{"formula": "SnGe2C", "sg": "P-6m2, hexagonal", "case": "neutral C self-interstitial (C_i), 32-atom cell", "xc": "DFT (LDA)", "remark": "doubtful: the moment doesn't fit the electron count, so bands are partly filled on this k-mesh", "cell spin magnetic moment [μ_B]": 0.587, "largest local spin magnetic moment μ_spin [μ_B]": 0.247}
{"formula": "BS2", "sg": "P21/c", "case": "Zn incorporated on the B sublattice (site 2 of 2), substituted fraction x = 1/8", "xc": "r²SCAN+D3(BJ)-ATM", "cell spin magnetic moment [μ_B]": 1, "largest local spin magnetic moment μ_spin [μ_B]": 0.259}
{"formula": "BaCuAsS4", "sg": "I-4, tetragonal", "case": "neutral As vacancy (VAs), 28-atom cell", "xc": "r²SCAN+D3(BJ)-ATM", "cell spin magnetic moment [μ_B]": 0.996, "largest local spin magnetic moment μ_spin [μ_B]": 0.239}
{"formula": "wolframite-type MgWO4", "sg": "P2/c", "case": "As substituting for O (next to 1 W), 1 in 16", "xc": "DFT (LDA)", "cell spin magnetic moment [μ_B]": 0.999, "largest local spin magnetic moment μ_spin [μ_B]": 0.558}
{"formula": "alpha-quartz SiO2", "sg": "P3221", "case": "Cd substituting for Si, 1 in 18", "xc": "BEEF-vdW", "cell spin magnetic moment [μ_B]": 2.002, "largest local spin magnetic moment μ_spin [μ_B]": 0.330}
{"formula": "Cd8SeTe7", "sg": "P3m1, trigonal", "case": "substitutional Bi on the Te site (BiTe) (site 1 of 7), 1 in 21", "xc": "DFT (LDA)", "remark": "doubtful: the moment doesn't fit the electron count, so bands are partly filled on this k-mesh", "cell spin magnetic moment [μ_B]": 0.528, "largest local spin magnetic moment μ_spin [μ_B]": 0.223}
{"formula": "PbCd7S8", "sg": "Amm2, orthorhombic", "case": "neutral Cd vacancy (VCd) (site 3 of 4), 32-atom cell", "xc": "PBEsol+D3(BJ)", "remark": "doubtful", "cell spin magnetic moment [μ_B]": 0.113, "largest local spin magnetic moment μ_spin [μ_B]": 0.016}
{"formula": "ScAl2N3", "sg": "I-4m2, tetragonal", "case": "substitutional Sn on the Al site (SnAl), 1 in 10", "xc": "TASK", "remark": "doubtful: the moment doesn't fit the electron count, so bands are partly filled on this k-mesh", "cell spin magnetic moment [μ_B]": 0.777, "largest local spin magnetic moment μ_spin [μ_B]": 0.076}
{"formula": "MgTiTa2O8", "sg": "C2, monoclinic", "case": "substitutional Al on the Ti site (AlTi), 1 in 4", "xc": "r²SCAN+D3(BJ)", "cell spin magnetic moment [μ_B]": 1, "largest local spin magnetic moment μ_spin [μ_B]": 0.195}
{"formula": "magnesium cyanamide (MgCN2)", "sg": "P6_3/mmc, hexagonal", "case": "substitutional B on the C site (BC), 12.5% B", "xc": "DFT-PBEsol", "remark": "doubtful", "cell spin magnetic moment [μ_B]": 0.318, "largest local spin magnetic moment μ_spin [μ_B]": 0.058}
{"formula": "PbBi3Fe3TiO12", "sg": "P1", "case": "neutral Pb-on-Bi antisite (site 2 of 3), 40-atom cell", "xc": "r²SCAN+rVV10", "remark": "not the ground state", "cell spin magnetic moment [μ_B]": 29, "largest local spin magnetic moment μ_spin [μ_B]": 3.829}
{"formula": "LaYSiO5", "sg": "Pc", "case": "Sb substituting for Si (site 1 of 2), 1 in 4", "xc": "r²SCAN+rVV10", "cell spin magnetic moment [μ_B]": 1, "largest local spin magnetic moment μ_spin [μ_B]": 0.210}